Calculated properties

Q: What does r2SCAN give for a Ga atom (neighbours O at 1.80, 1.82 and 1.84 Å; H at 1.63 Å; nearest metal Zn at 2.93 Å; 1.58 Å from the defect) at an O vacancy holding one H (charge -1; as H on metal; the missing O was bonded to 1 In and 2 Ga; nearest metals Ga at 1.6 Å, In at 2.1 Å, Ga at 2.5 Å, Zn at 3.4 Å and In at 3.5 Å) in InGaZnO4 (amorphous, low density, 5.53 g/cm³) (remark: not checked against measurements; a learned potential made the glass; metals trap two of the electrons, and in HSE06 such forms are almost never as stable as charge +1; includes a lasting rearrangement of the glass; without the cell's charged background, about 0.2 eV higher per unit of positive charge; with the core hole its sign may differ)?
A: The initial-state chemical shift of the Ga 1s binding energy from its mean in the defect-free film is -0.17 eV and the initial-state ΔBE(Ga 1s) vs. the same atom without the defect is -0.27 eV.